Crystal; Case; Functional; Remark; Result
amorphous SiO2 with 4.1 OH per nm²; etch step (*O)3SiF + HF(g) → (*O)2SiF2 + *OH (HF breaking the Si-O back bond), at a site where one Si atom starts bonded to F at 1.59, O at 1.60, O at 1.63, O at 1.63 Å, 1.45 nm² cell; transition-state theory on ωB97M-V//r2SCAN+rVV10 with a CCSD(T) cluster correction; "r2SCAN+rVV10 missed its lab check on barriers; one patch of a glass that a learned potential made; one site of one small amorphous model; the reference surface relaxed to a lower form; the surface is metastable, as it has a lower form"; "log10 of the rate of passing over the activation barrier in s⁻¹ per available site, gas reactant at 1 Torr, 25 °C -11.0; log10 of the rate of passing over the activation barrier in s⁻¹ per available site, gas reactant at 1 Torr, 250 °C -5.2; log10 of the rate of passing over the activation barrier in s⁻¹ per available site, gas reactant at 1 Torr, 600 °C -2.0; base-10 logarithm of the forward rate constant in s⁻¹ at 25 °C, with the adsorbed state as the initial state -8.8; base-10 logarithm of the forward rate constant in s⁻¹ at 250 °C, with the adsorbed state as the initial state 0.2; base-10 logarithm of the forward rate constant in s⁻¹ at 600 °C, with the adsorbed state as the initial state 5.0"
bare Si(100) with tilted surface dimers in a p(2×2) arrangement; etch step CH3F(g) → CH3 (on 1 Si) + F (on 1 Si) (CH3F breaking its C-F bond), 1.18 nm² supercell; transition-state theory on rev-vdW-DF2//r2SCAN+rVV10; not checked against measurements; "log10 of the rate of passing over the activation barrier in s⁻¹ per available site, gas reactant at 1 Torr, 250 °C 4.0; log10 of the rate of passing over the activation barrier in s⁻¹ per available site, gas reactant at 1 Torr, 600 °C 3.3; base-10 logarithm of the forward rate constant in s⁻¹ at 25 °C, with the adsorbed state as the initial state 10.6; base-10 logarithm of the forward rate constant in s⁻¹ at 250 °C, with the adsorbed state as the initial state 11.4; base-10 logarithm of the forward rate constant in s⁻¹ at 600 °C, with the adsorbed state as the initial state 11.9"
otherwise H-passivated Si(001)-2×1 surface; reaction Ge2H6(g) → GeH3* + GeH3* (dissociative adsorption) at the two atoms of one dimer (bare Ge and bare Ge), 2.36 nm² supercell; transition-state theory on HSE06-D3(BJ)//r2SCAN+rVV10; r2SCAN+rVV10 missed its lab check on barriers; "log10 of the gas-surface reaction rate in s⁻¹ per free site at a reactant gas pressure of 1 Torr and 400 °C 2.2; log10 of the gas-surface reaction rate in s⁻¹ per free site at a reactant gas pressure of 1 Torr and 600 °C 2.0; log10 of the gas-surface reaction rate in s⁻¹ per free site at a reactant gas pressure of 1 Torr and 800 °C 2.0; log10 of the gas-surface reaction rate in s⁻¹ per free site at a reactant gas pressure of 1 Torr and 1000 °C 1.9; base-10 logarithm of the rate constant (s⁻¹) at 400 °C, with the adsorbed state as the initial state 8.4; base-10 logarithm of the rate constant (s⁻¹) at 600 °C, with the adsorbed state as the initial state 9.2"